Within r²SCAN+rVV10, a surface Ta atom (bonded to 2 H and 10 Ta; level with the adsorbate-free surface's top heavy atom; one of 2 alike) beside reacted SiH3(NiPr2) (split into C6H14NSi (on Ta) and 3 × H (on Ta)) on pristine Ta(110) (coverage 0.81 × 10¹⁴ cm⁻²) (remark: other products may be lower) is found to have a shortest Ta–H bond length of 1.99 Å, a longest Ta–H bond length of 2.02 Å, a Ta-Ta bond length (min) of 2.80 Å and a max. Ta-Ta bond distance of 3.29 Å.
Ca substituting for Al adjacent to C substituting for O in corundum (alumina) (charge -1, spin 1, about C1 symmetry, nucleus: O with 4 Al at 1.85 to 1.97 Å, 2.66 Å from the atom with the most spin) was studied in r²SCAN on HSE06 geometries, where its ¹⁷O quadrupolar coupling constant C_Q equals 2.04 MHz and its integrated spin magnetization in the atom's Voronoi volume equals 0.047 electrons.
The recoil ejection of GeCl from the surface of Si0.5Ge0.5(100)-(2×1), with one Cl on each dimer atom (kick along the outward normal to the group GeCl as a whole, which has 3 Ge-Si bonds to the surface and whose Ge lies 2.09 Å below the highest atom, 1.22 nm² cell at 0 K, one trajectory after a recoil of 7.903 eV) was studied in r²SCAN molecular dynamics, where its maximum restoring force on GeCl equals 4.10 eV/Å, its GeCl rise at max. force equals 1.13 Å, its outgoing polar angle θ_out of GeCl at the point of escape equals 36 degrees, its translational kinetic energy of GeCl parallel to the surface at the moment of escape equals 0.18 eV, its rotation-vibration kinetic energy of the GeCl fragment as it breaks free of the surface equals 0.16 eV and its slab KE as the GeCl fragment clears the surface equals 1.16 eV.
Within rev-vdW-DF2, the reaction Ni(CO)4* → Ni(CO)3* + CO* on Ni-terminated δ-Ni2Si(100) (axes b < a < c) precovered with 7.6 H per nm² (slab cell with a surface area of 1.05 nm²) (remark: this method missed its lab check on clean surfaces' barriers; the barrier may be too high, as the path starts above the reactants' lowest state; the layer rearranges into a higher form than its reference, and a lower one may exist) is found to have an energy of the activated complex relative to the reactant in the gas phase of -1.31 eV.
an In-centred dangling bond with As₂O₂ back-bonding near the In-terminated InAs(001)/Al2O3 interface (1.0 Å into the InAs from interface 1, the upper cation-terminated (001) face of InAs against Al2O3, total charge 0, reaction: In• + HF → In-F + H) was studied in DFT-HSE06 (remark: one path at one site in one model; the released atom ends up bonded, not free; an end point may not be fully relaxed; may include a change elsewhere in the stack; a carrier stays in the bands, so the reacting atoms have another charge; not checked against measurements), where its activation energy of the reverse reaction equals 0.32 eV.
HfO2 in the tetragonal P42/nmc structure with Lu replacing 6.25% of the cations, charge-balanced by vacancies on 1.56% of the O sites (epitaxially strained to the (111) plane of the polar phase at 0% biaxial strain, in its own lowest-energy orientation, single Hf30Lu2O63 SQS) was studied in r²SCAN+rVV10, where its V/N_cation equals 33.11 Å3 and its average in-plane stress (positive = tensile, negative = compressive) equals -0.6 GPa.
Within DFT-PBEsol, the W impurity on the (111) surface of iridium in Fm-3m, No. 225 (unreconstructed stepped (332) surface, 12.5 Å wide terraces, close-packed B steps with triangular microfacets, decorated with one W adatom every 8.1 Å along the edge) is found to have a height h above the ideal (unrelaxed) step edge of -0.17 Å, a lateral position relative to the bulk-terminated step edge (lower-terrace side positive) of 2.13 Å and a closest W-Ir contact of 2.47 Å.
An O atom (bonded to 2 In and 1 Ga; 3.11 Å from the defect) at an O vacancy holding two H (charge 0; as two H on metals; the missing O was bonded to 4 In; nearest metals In at 2.1 Å, In at 2.2 Å, In at 2.4 Å, In at 2.6 Å and In at 3.8 Å) in In-Ga-Zn oxide (amorphous, 3:1:1 metal atomic ratio) was studied in LAK on r²SCAN geometries (remark: such values missed their lab check; a learned potential made the glass; the structure isn't a minimum in HSE06), where its ¹⁷O quadrupolar coupling constant C_Q equals 4.01 MHz.
Within G0W0@r²SCAN + r²SCAN relaxation energies, Pt on Zr's site in Pb2ZrTiO6 in R3m (remark: spin-orbit coupling matters here, and is left out; less sure for a partly filled d or f shell; may be too deep; the host's gap is unsure; not converged with the cell's size; not checked against measurements) is found to have a transition level ε(0/4-) measured from the VBM of 2.41 eV.
A Zr atom (in Cl3Zr; bonded to 3 Cl, and to 3 O of the surface) of reacted ZrCl4 (split into Cl3Zr (on O) and Cl (with no bond to the surface)) on OH-terminated Si(111) (one OH per surface Si atom) (coverage 0.87 × 10¹⁴ cm⁻²) was studied in HSE06 ΔSCF on r²SCAN+rVV10 geometries (remark: not checked against measurements; an idealized termination; other products may be lower; less sure, as electrons probably drifted into a level that the hole pulls down; less sure for a transition metal in a compound), where its E_B(Zr 3d5/2) − E_B(Zr 3d5/2 of Zr bonded to 4 Cl in gas-phase ZrCl4) equals -2.31 eV.
Within PBEsol on r²SCAN geometries, an interstitial Sn atom in nickel disilicide in Fm-3m, No. 225 (remark: not checked against measurements; it pushes an atom of Si off its site) is found to have a heat of solution of Sn from bulk tin of 5.06 eV.
Within PBEsol on HSE06 geometries, Al on Zr's site next to Si on Hf's site in HfZrO4 in Pc (polar orthorhombic phase, Hf and Zr in alternate (001) planes, charge 0, spin 1/2, about C1 symmetry, nucleus: Zr with 7 O at 2.03 to 2.33 Å, 3.58 Å from the atom with the most spin) (remark: a lower, rearranged state exists; the isotropic part lacks core polarization) is found to have a Zr-91 spin-dipolar hyperfine constant A_dip (A∥ = A_iso + 2A_dip) of -0.28 MHz.
Within r²SCAN+rVV10, an unsupported ultrathin film of alpha-phase Ga2O3 (corundum, R-3c) consisting of 4 cation layers parallel to (11-20) (pristine surface, indexed using lattice parameters 5.0, 5.0 and 13.4 Å) (remark: not checked against measurements) is found to have a layer-resolved ECoN averaged over both slab faces, cation layer 1 from the surface of 4.3 and a layer-resolved ECoN averaged over both slab faces, cation layer 2 from the surface of 5.3.
Within DD-RSH-CAM, an interstitial C atom in ordered In0.25Al0.75P in P-43m, No. 215 (alloy with an ordered atomic arrangement) (remark: a lower state may be missing; a charge may not be stable; this method missed its lab check) is found to have a transition level ε(2+/1+) measured from the VBM of 0.25 eV, a transition level ε(2+/1+) measured down from the CBM of 2.29 eV, a transition level ε(1-/2-) measured from the VBM of 2.52 eV and a transition level ε(1-/2-) measured down from the CBM of 0.03 eV.
A Si atom (bonded to 3 Si at 2.35 to 2.45 Å; 0.0 Å from the defect's centre; 0.5 Å into the Si from the interface) at a Si dangling bond (backed by three Si) (charge -1; 0.5 Å into the Si from the interface) in a stack of Si(001) with an overlayer of SiO2 was studied in PBEsol ΔSCF on HSE06 geometries (remark: atoms' shifts narrowly missed their lab check; one small model of the interface; the frozen core made Si's shifts 12% too large in test molecules), where its ΔE_B(Si 2p) referenced to the mean E_B inside the Si without the defect equals -1.23 eV, its ΔE_init(Si 2p) relative to the mean binding energy inside the defect-free Si equals -1.17 eV and its Si 2p XPS shift, screening part (ref. average peak position inside defect-free silicon) equals -0.06 eV.
Sb in solid solution in tungsten in Pm-3n, No. 223 was studied in DFT-r2SCAN (remark: this method missed its lab check on differences between solutes), where its Q_vac (equilibrium, from the most stable site) equals 6.28 eV.